DFT results

Compound, Space group, System, Theory, Remark, Result
Mg/W co-substituted wurtzite GaN with cation-site fractions of 6.25% Mg and 2.08% W, -, "stress-free, one quasi-random Ga44Mg3WN48 cell, single domain", HSE, the same calculation in r2SCAN+rVV10 missed its lab check, "piezoelectric constant d33 3.0 pm/V; piezoelectric constant d31 -1.5 pm/V; piezoelectric constant d15 -2.9 pm/V; piezoelectric constant d33,f of a clamped film (along c) 2.23 pm/V"
"Cu2O(100) (native Cu oxide model, 5.6 bridging OH/nm²) vs. a-SiO2 (4.1 OH/nm²)", -, "initial uptake of HfCl4 after the inhibitor (dimethylamino)trimethylsilane (100 Pa; a full layer wherever it stays), precursor at 10 Pa", transition-state theory on rev-vdW-DF2//r2SCAN+rVV10 (no better than guessing on published processes), "this method missed its lab check on sticking probabilities; first steps on ideal surfaces, not a film's selectivity; one patch of a glass that a learned potential made; the limits are for a further step that takes 1 s or no time; the slab has a lower form; this approach missed its lab check on selectivity; uptake on SiO2 may be too high; uptake on oxidised Cu is rough", lower limit of log10 of the uptake rate on oxidised Cu over that on SiO2 (150 °C) -6.1; lower limit of log10 of the uptake rate on oxidised Cu over that on SiO2 (250 °C) -4.3; upper limit of log10 of the uptake rate on oxidised Cu over that on SiO2 (150 °C) -2.2; upper limit of log10 of the uptake rate on oxidised Cu over that on SiO2 (250 °C) -1.9
InGaZnO4 in the amorphous phase, -, "Zn atom (bonded to 5 O at 1.96 to 2.44 Å), defect-free, quenched sample 3", LAK on r2SCAN geometries, "such values missed their lab check; a learned potential made the glass; the sign means little, as η is near 1", quadrupole coupling C_Q of ⁶⁷Zn -26.3 MHz
amorphous In-Ga-Zn oxide (In:Ga:Zn = 1:3:2), -, "Zn atom (bonded to 4 O; 3.31 Å from the defect) at interstitial H (charge +1; as a hydroxyl; nearest metals Ga at 2.3 Å, Zn at 2.4 Å, Ga at 3.3 Å, Zn at 3.3 Å and Zn at 3.4 Å)", HSE06 on r2SCAN geometries, such values missed their lab check; a learned potential made the glass, quadrupole coupling C_Q of ⁶⁷Zn -40.4 MHz
HZO (HfZrO4), No. 7, "zinc dopant on a hafnium site, an ordered alloy, in its lowest form at each charge", r²SCAN, not checked against measurements, "lowest principal value of the elastic dipole (positive if it expands the crystal) (charge -2, Fermi level at the valence band top) -0.2 eV; middle principal value of the elastic dipole (positive if it expands the crystal) (charge -2, Fermi level at the valence band top) 5.2 eV; highest principal value of the elastic dipole (positive if it expands the crystal) (charge -2, Fermi level at the valence band top) 7.3 eV"
"freestanding (010)-oriented HfO2 thin film 3 cation layers thick, cut from the ferroelectric orthorhombic Pca2_1 phase", -, "polar axis c, bare", r2SCAN+rVV10, not checked against measurements; it may have no barrier to the lower form; only metastable, effective coordination number in cation layer 1 (counted from the face with the higher vacuum level) 4.7; effective coordination number in cation layer 2 (counted from the face with the higher vacuum level) 6.7; effective coordination number in cation layer 3 (counted from the face with the higher vacuum level) 5.4
bare NiAl(110) surface, -, "MoCl5 adsorbed, 0.92 nm² cell, gas at 10 Pa", transition-state theory on r2SCAN+rVV10, not checked against measurements, "log10 of the equilibrium fractional coverage by the intact molecule, ignoring reactions (250 °C) 0.0"
the reaction TiF4* + AlH3* → AlH3F* + TiF3* on Al-terminated Al3Ti(110), -, -, optB88-vdW//rev-vdW-DF2, this method puts whole depositions too far uphill, reaction energy (each species adsorbed separately) 0.60 eV
silica (SiO2), No. 152, "cleavage along the (0001) plane, α-quartz structure, cut between atomic planes 0.54 Å apart, with O outermost on both sides", r²SCAN, -, "rigid separation energy (at a rigid opening of 1.05 Å) 4.731 J/m²; rigid separation energy (at a rigid opening of 1.4 Å) 5.788 J/m²; rigid separation energy (at a rigid opening of 1.9 Å) 6.546 J/m²; rigid separation energy (at a rigid opening of 2.6 Å) 6.898 J/m²; rigid separation energy (at a rigid opening of 3.6 Å) 7.017 J/m²; rigid separation energy (rigidly separated, far apart) 7.045 J/m²"
reaction Mo((CH3)3CN)2(N(CH3)2)2* → Mo((CH3)3CN)(N(CH3)2)2* + (CH3)3CN* on Mo(110) precovered with 3.4 C2H5 per nm², -, 1.75 nm² cell, optB88-vdW//rev-vdW-DF2, "the same calculation in rev-vdW-DF2 missed its lab check on clean surfaces' barriers; the layer rearranges into a higher form than its reference, and a lower one may exist", activation barrier from the adsorbed reactant 0.67 eV
Ta, Im-3m, "free-standing 0.66 nm thick (100) film, 4 atomic layers, 300 K, current along [001]", PBEsol on rescaled r2SCAN geometries, not checked against measurements, ballistic conductance per width 7.48 G₀/nm; ballistic conductance per cross-sectional area 0.883 ×10¹⁵ S/m²; ratio to the bulk's ballistic conductance per area 0.477; ratio to the bulk's conductivity (at the same constant relaxation time) 0.271
amorphous phase of In-Ga-Zn-O with 2:1:1 cation stoichiometry, -, "Zn atom (bonded to 4 O at 1.89 to 2.08 Å), defect-free, quenched sample 7", HSE06 on r2SCAN geometries, such values missed their lab check; a learned potential made the glass, quadrupole coupling C_Q of ⁶⁷Zn -27.4 MHz
amorphous phase of In-Ga-Zn-O with 1:2:1 cation stoichiometry, -, "O atom (neighbours Ga at 2.00 Å (which has 5 O), Zn at 2.09 Å (4 O), Ga at 2.10 Å (5 O), In at 2.10 Å (5 O)), defect-free, quenched sample 1, 1 eV broadening, energy scale calibrated to ZnO's measured peak", r2SCAN with half a core hole, not checked against measurements; a learned potential made the glass, peak cross-section of the O K-edge absorption (1st of 2 peaks) 1.11 Mb; peak cross-section of the O K-edge absorption (2nd of 2 peaks) 1.13 Mb
an isolated pair of neutral Te and Re atoms, -, "lowest electronic state found, relative to the separate atoms", scalar-relativistic ωB97M-V, "not checked against measurements; lacks spin-orbit coupling, which matters here", interaction energy (1.8 Å apart) 8.091 eV; interaction energy (2 Å apart) 1.359 eV; interaction energy (2.2 Å apart) -1.142 eV; interaction energy (2.4 Å apart) -1.956 eV
β-gallium oxide, -, "copper dopant on a gallium site, octahedral Ga site, neutral, 2 unpaired electrons, 1e20 defects/cm³, averaged over directions", HSE06 (partly with r2SCAN force constants) + T-matrix and Boltzmann transport, "the same calculation in r2SCAN missed its lab check; leaves out scattering by the defect's spin or reorientation; probably a little high, from the phonon mesh", reduction of the lattice thermal conductivity at 300 K 2.1 %; added thermal resistivity at 300 K 1.4 m K/kW
MgO, Fm-3m, "Sn on Mg's site, charge +2, no free-carrier scattering, 1e20 defects/cm³", HSE06 (partly with r2SCAN force constants) + T-matrix and Boltzmann transport, the same calculation in r2SCAN missed its lab check on dopants that give free carriers; the defect's scattering is probably a little low, lattice thermal conductivity at 300 K (with only the defect's force-constant change) 48.2 W/(m K)